Computed values

Formula, Space group, System, Functional, Remark, E_f [eV]
Rb2TcCl6 (rubidium hexachlorotechnetate(IV)), "Fm-3m, cubic", "neutral Rb vacancy, pure-element reservoirs, 36-atom supercell", PET-OMat-S (machine-learned potential), -, 4.02
RhIrW2, "I4/mmm, tetragonal", "neutral Ir vacancy, pure-element reservoirs, 32-atom supercell", HSE, doubtful: it includes the strain energy of another functional's geometry, 4.76
Cd3Mg2Se2Te3, "Imm2, orthorhombic", "neutral Cd vacancy (site 1 of 3), pure-element reservoirs, 30-atom supercell", AM05, doubtful: it includes the strain energy of another functional's geometry, 3.04
Zn9Cu3Mg, "P-1, triclinic", "neutral Zn vacancy (12-fold site), pure-element reservoirs, 26-atom supercell", r²SCAN, -, 0.66
NiLiF3, "R-3, rhombohedral", "neutral Ni vacancy (site 2 of 2), pure-element reservoirs, 40-atom supercell", WC, doubtful: it includes the strain energy of another functional's geometry, 2.52
SrNi2Al9, P6/mmm, "neutral Al vacancy (10-fold site), 24-atom cell, from the pure elements", HSE, doubtful: it includes the strain energy of another functional's geometry, 0.98
Pt2Se3Te, -, "neutral Pt vacancy (next to 4 Se and 2 Te) in a sheet, pure-element reservoirs, 24-atom supercell", SevenNet-l3i5 (machine-learned potential), doubtful: it includes the strain energy of another functional's geometry, 2.15
Ni6BSi2, "P31m, trigonal", "neutral antisite B on the Si sublattice, pure-element reservoirs, 27-atom supercell", HSE, doubtful: it includes the strain energy of another functional's geometry, 1.75
PdLa2Si3, "P6/mmm, hexagonal", "neutral interstitial La, pure-element reservoirs, 24-atom supercell", optB88-vdW, doubtful: it includes the strain energy of another functional's geometry, 3.98
CuF3 (copper(III) fluoride), -, "neutral F vacancy in a sheet, F-rich limit, 32-atom supercell", GGA-PBEsol, doubtful: two programs disagree under PBEsol, 1.54
Al3In3N4As2, "Cm, monoclinic", "neutral In vacancy (site 1 of 3), pure-element reservoirs, 36-atom supercell", r²SCAN+D4, -, -0.36
ZnNi4Mg, "F-43m, cubic", "neutral interstitial B, pure-element reservoirs, 24-atom supercell", r²SCAN+rVV10, -, 0.81
KBO2 (potassium metaborate), "R-3c, rhombohedral", "neutral B vacancy, pure-element reservoirs, 48-atom supercell", r²SCAN+D4, -, 9.01
ZrSeTe, -, "neutral Te vacancy in a sheet, pure-element reservoirs, 48-atom supercell", r²SCAN, -, 2.27
PtTiNb2S8, P3m1, "neutral O interstitial, 36-atom cell, from the pure elements", r²SCAN, doubtful: it includes the strain energy of another functional's geometry, -0.20
RhIrY2, "P4/mmm, tetragonal", "neutral antisite Y on the Ir sublattice, pure-element reservoirs, 32-atom supercell", r²SCAN+SOC, -, 2.80
Ga7InAs2Sb6, "P1, triclinic", "neutral Ga vacancy (site 6 of 7), pure-element reservoirs, 32-atom supercell", MS-PBEl, doubtful: it includes the strain energy of another functional's geometry, 2.34
PdPtBa4Br2, "P2/m, monoclinic", "neutral Pt vacancy, pure-element reservoirs, 32-atom supercell", N12, doubtful: it includes the strain energy of another functional's geometry, 1.45
MnCuNaSe2, "Cm, monoclinic", "neutral Mn vacancy, pure-element reservoirs, 30-atom supercell", BEEF-vdW, doubtful: it includes the strain energy of another functional's geometry, 0.76
AlFe8Ti3, "P3m1, trigonal", "neutral antisite Al on the Fe sublattice (site 2 of 4), pure-element reservoirs, 36-atom supercell", GGA-PBEsol, doubtful, 0.09
RhPd3, Pm-3m, "neutral Pd-on-Rh antisite, 32-atom cell, Pd-rich", r²SCAN, -, -0.01
Mg2YPd4Sn, R-3m, "neutral Mg vacancy, 32-atom cell, from the pure elements", r²SCAN, -, 1.67
LaTeO4F, "C2/m, monoclinic", "neutral Te vacancy, pure-element reservoirs, 28-atom supercell", HSE, doubtful, 5.75
In3Sc5N8, "Pmmm, orthorhombic", "neutral Sc vacancy (site 1 of 2), pure-element reservoirs, 32-atom supercell", r²SCAN, -, 9.76